Crystal & Symmetry & experiment & Theory & Result \\
\hline
tetragonal SiS2 & - & SiS2 (Ibam): formation enthalpy -250.6 kJ/mol, or -0.8658 eV/atom (298 K) & HSE06+D3 & E_form -0.74 eV per atom \\
rhombohedral CrCuSe2 & R3m, #160 & - & r²SCAN & splitting between majority- and minority-spin CBMs 0.00 eV \\
monoclinic CrSbO4 & P21/c, #14 & - & HSE06 & band gap narrowing due to parallel spin alignment (HSE06) 0.39 eV; FM-state bandgap (HSE06) 3.28 eV \\
rhombohedral Mo3Na5S8 & R3m, #160 & - & r²SCAN & maximum local magnetic moment 0.23 Bohr magnetons; Js 0.00 T; energy by which FM order is favored over the best competing order -0.6 meV per magnetic atom \\
hexagonal PdCo5 & P-62m, #189 & - & r²SCAN & E_form 0.06 eV per atom \\
tetragonal BiSr2H & P4/mmm, #123 & - & HSE06 & calculated bandgap 0.37 eV \\
EuPtCd2Ge & I4mm & - & r²SCAN & modulus of rigidity 23 GPa; modulus of elasticity 62 GPa \\
tetragonal CoCsF4 & P4/mmm, #123 & - & a test of r²SCAN+U's magnetic order (no splitting calculated) & average altermagnetic spin splitting (HSE06) 0.000 eV \\